LaYAlGaO₆ (space group R3) | DFT-PBE | VRH shear modulus G 84.74 GPa | VRH Young's modulus 215.3 GPa | elastic modulus C11 309.9 GPa | elastic modulus C12 129.6 GPa | elastic modulus C13 74.43 GPa
Zr3Si3N8 (space group R3) | MACE-MPA-0 (machine-learned potential) | VRH shear modulus G 65.48 GPa | VRH Young's modulus 167.8 GPa | elastic modulus C11 216.1 GPa | elastic modulus C12 79.85 GPa | elastic modulus C13 75.99 GPa | elastic modulus C33 260.5 GPa
Al₄PN₃ (space group Cm) | MACE-MPA-0 (machine-learned potential) | VRH shear modulus G 70.80 GPa | VRH Young's modulus 183.1 GPa | VRH Poisson's ratio 0.293 | empirically estimated Vickers hardness 10.69 GPa | longitudinal wave velocity of the polycrystalline aggregate 9.107 km s⁻¹ | vt (polycrystal) 4.929 km s⁻¹
intermetallic ThNi₂ (space group P6/mmm) | MACE-MPA-0 (machine-learned potential) | VRH shear modulus G 11.01 GPa | VRH Young's modulus 31.94 GPa | elastic modulus C11 133.5 GPa | elastic modulus C12 122.1 GPa | elastic modulus C13 86.11 GPa | elastic modulus C33 132.5 GPa
RuCo3NiSi10 (space group Imm2) | SevenNet-l3i5 (machine-learned potential) (remark: doubtful: it relaxed to a cell whose proportions differ from the given one's by over 8%) | VRH shear modulus G 28.02 GPa | VRH Young's modulus 79.59 GPa | VRH Poisson's ratio 0.420 | longitudinal wave velocity of the polycrystalline aggregate 6.302 km s⁻¹ | vt (polycrystal) 2.339 km s⁻¹ | θD from the mean sound velocity 333.3 K
TiSiO₄ (space group Cmmm), keeping the HfSiO₄ lattice | MACE-MPA-0 (machine-learned potential) | VRH shear modulus G 109.5 GPa | VRH Young's modulus 262.8 GPa | VRH Poisson's ratio 0.201 | longitudinal wave velocity of the polycrystalline aggregate 8.768 km s⁻¹ | vt (polycrystal) 5.366 km s⁻¹ | θD from the mean sound velocity 813.6 K
Ba₂FeTaO₆ (barium iron tantalum oxide) (space group P4/mmm) | PET-OMat-S (machine-learned potential) | VRH shear modulus G 91.53 GPa | VRH Young's modulus 226.1 GPa | elastic modulus C11 290.5 GPa | elastic modulus C12 91.01 GPa | elastic modulus C13 86.66 GPa | elastic modulus C33 193.9 GPa
rock-salt LaAs | RPBE | VRH shear modulus G 38.15 GPa | VRH Young's modulus 94.69 GPa | elastic modulus C11 136.4 GPa | elastic modulus C12 23.11 GPa | elastic modulus C44 29.13 GPa
Ag₃In₂CoO₆ (silver indium cobalt oxide) (space group C2/m) | PET-OMAD-S (machine-learned potential) | VRH shear modulus G 36.69 GPa | VRH Young's modulus 100.8 GPa | VRH Poisson's ratio 0.373 | longitudinal wave velocity of the polycrystalline aggregate 4.949 km s⁻¹ | vt (polycrystal) 2.225 km s⁻¹ | θD from the mean sound velocity 316.0 K
galena (PbS) (space group Fm-3m), started as R3m | DFT-PBE | VRH shear modulus G 29.20 GPa | VRH Young's modulus 73.61 GPa | elastic modulus C11 125.3 GPa | elastic modulus C12 14.10 GPa | elastic modulus C44 18.40 GPa | E − E_rocksalt 0.00 meV per atom [experiment: shear modulus 34.3 GPa (isotropic-solid value), Young's modulus 68.95 GPa (polycrystal, PECS sintered, resonant ultrasound spectroscopy), C11 127 GPa (galena, single crystal, 298 K), C12 29.8 GPa (cubic), C44 25 GPa (galena, single crystal, 298 K)]
ordered Hf₀.₅Zr₀.₅Ge (space group P4/mmm) | SevenNet-0 (machine-learned potential) | VRH shear modulus G 30.96 GPa | VRH Young's modulus 84.65 GPa | elastic modulus C11 147.0 GPa | elastic modulus C12 122.9 GPa | elastic modulus C13 46.78 GPa | elastic modulus C33 228.1 GPa
In₄Ga₃P₂As₅ (space group R3m) | MACE-MPA-0 (machine-learned potential) | VRH shear modulus G 24.36 GPa | VRH Young's modulus 63.75 GPa | elastic modulus C11 92.84 GPa | elastic modulus C12 38.71 GPa | elastic modulus C13 31.90 GPa | elastic modulus C33 108.6 GPa